We ran DFT-r2SCAN on cubic Na<sub>3</sub>SbO<sub>3</sub> (space group #217) and found that its mean mass of the heavier carrier is 6.62 mₑ and its ratio of the heavier carrier's mean mass to the lighter one's is 1.07.

We ran r2SCAN+rVV10 on chalcopyrite CdGeP<sub>2</sub> and found that its mean mass of the heavier carrier is 0.34 mₑ.

We ran r2SCAN+rVV10 on monoclinic AgZnInSe<sub>3</sub> (space group #8) and found that its mean mass of the heavier carrier is 0.66 mₑ.

We ran r2SCAN+rVV10 on InSe (space group R-3m) and found that its mean mass of the heavier carrier is 0.30 mₑ.

When Cs2CdO2 (space group I4/mmm) is calculated with r2SCAN+rVV10, the mean mass of the heavier carrier is 1.99 mₑ and the ratio of the heavier carrier's mean mass to the lighter one's is 2.63.

We ran DFT-r2SCAN on monoclinic Cu<sub>3</sub>Al<sub>3</sub>Ge<sub>8</sub>Se<sub>14</sub> (space group #5) and found that its mean mass of the heavier carrier is 1.20 mₑ.

We ran DFT-r2SCAN on Li5ReO6 (space group C2/m) and found that its mean mass of the heavier carrier is 2.81 mₑ and its ratio of the heavier carrier's mean mass to the lighter one's is 1.45.

We ran r2SCAN+rVV10 on tetragonal ZnBe<sub>2</sub>I<sub>4</sub>Br<sub>2</sub> (space group #122) and found that its mean mass of the heavier carrier is 3.60 mₑ and its ratio of the heavier carrier's mean mass to the lighter one's is 4.51.

We ran r2SCAN+rVV10 on monoclinic InGa<sub>2</sub>Se<sub>3</sub> (space group #15) and found that its mean mass of the heavier carrier is 0.36 mₑ.

When rhombohedral Li<sub>2</sub>HfI<sub>6</sub> (space group #148) is calculated with r2SCAN+rVV10, the mean mass of the heavier carrier is 2.13 mₑ and the ratio of the heavier carrier's mean mass to the lighter one's is 1.88.

We ran r2SCAN+rVV10 on triclinic Ga<sub>4</sub>P<sub>4</sub>Se<sub>3</sub>S<sub>13</sub> (space group #1) and found that its mean mass of the heavier carrier is 0.94 mₑ and its ratio of the heavier carrier's mean mass to the lighter one's is 1.06.

When tetragonal TlPbSeCl (space group #123) is calculated with r2SCAN+rVV10, the mean mass of the heavier carrier is 0.33 mₑ.

We ran r2SCAN+rVV10 on orthorhombic Ca<sub>3</sub>In<sub>2</sub>P<sub>4</sub> (space group #58) and found that its mean mass of the heavier carrier is 0.41 mₑ.

We ran r2SCAN+rVV10 on rhombohedral Y<sub>2</sub>GeI<sub>2</sub> (space group #166) and found that its mean mass of the heavier carrier is 0.92 mₑ.

We ran DFT-r2SCAN on hexagonal BaGaSbO (space group #186) and found that its mean mass of the heavier carrier is 0.49 mₑ.

When monoclinic MgAs<sub>2</sub>O<sub>4</sub> (space group #14) is calculated with DFT-r2SCAN, the mean mass of the heavier carrier is 5.01 mₑ and the ratio of the heavier carrier's mean mass to the lighter one's is 4.15.

When orthorhombic CsGeIBr<sub>2</sub> (space group #63) is calculated with r2SCAN+rVV10, the mean mass of the heavier carrier is 0.13 mₑ.

We ran r2SCAN+rVV10 on monoclinic LiGaBr<sub>4</sub> (space group #14) and found that its mean mass of the heavier carrier is 4.49 mₑ and its ratio of the heavier carrier's mean mass to the lighter one's is 7.30.

When tetragonal NaSr<sub>2</sub>SbO (space group #123) is calculated with DFT-r2SCAN, the mean mass of the heavier carrier is 0.22 mₑ.

When AlSiP3 (space group Pnma) is calculated with DFT-r2SCAN, the mean mass of the heavier carrier is 0.47 mₑ.

We ran DFT-r2SCAN on cubic Ca<sub>2</sub>Nb<sub>2</sub>O<sub>7</sub> (space group #227) and found that its mean mass of the heavier carrier is 2.78 mₑ.

We ran DFT-r2SCAN on monoclinic WCdCa2O6 (space group P21/c, No. 14) and found that its mean mass of the heavier carrier is 4.88 mₑ and its ratio of the heavier carrier's mean mass to the lighter one's is 4.16.

We ran DFT-r2SCAN on orthorhombic TlSeH (space group #36) and found that its mean mass of the heavier carrier is 0.88 mₑ.

When rhombohedral Ba<sub>3</sub>Pb<sub>5</sub>S<sub>8</sub> (space group #160) is calculated with DFT-r2SCAN, the mean mass of the heavier carrier is 0.41 mₑ.